Simulation summary

Crystal & Symmetry & Case & Method & Remark & ⁴⁷Ti Fermi contact term a$_{iso}$ [MHz] & Titanium-47 axial hyperfine parameter b, defined by A∥ = a + 2b [MHz] & Nuclear quadrupole coupling constant C$_Q$ of ⁴⁷Ti [MHz] & Spin density integrated over the atom's Voronoi cell [electrons] \\
\hline
anatase TiO2 & I41/amd & vacancy of Ti, charge -1, spin 1/2, about Cs symmetry, nucleus: Ti with 6 O at 1.80 to 2.23 Å, 3.18 Å from the atom with the most spin & DD-PBE0 on HSE06 geometries & this charge is never the stable one; the state is in doubt & 1.06 & -0.05 & 33.1 & -0.004 \\